{"compound": "bixbyite In2O3", "space_group": "#206", "system": "Ga–Mg defect pair (Ga_In–Mg_In), charge 0, spin 1/2, on the In site with 6 O at a mean 2.18 Å and the In site with 6 O at a mean 2.19 Å, about C1 symmetry, nucleus: In with 6 O at 2.11 to 2.33 Å, 2.33 Å from the atom with the most spin", "method": "DD-PBE0 on HSE06 geometries", "remark": "a lower, rearranged state exists", "indium-115 quadrupole coupling constant eQV_zz/h [MHz]": 193, "atomic spin population (Voronoi partitioning) [electrons]": -0.005}
{"compound": "baddeleyite-type HfO2", "system": "In–Zr defect pair (In_Hf–Zr_Hf), charge 0, spin 1/2, about C1 symmetry, nucleus: In with 7 O at 2.09 to 2.49 Å, part of the defect, 2.49 Å from the atom with the most spin", "method": "PBEsol on HSE06 geometries", "indium-115 quadrupole coupling constant eQV_zz/h [MHz]": 150, "atomic spin population (Voronoi partitioning) [electrons]": 0.003}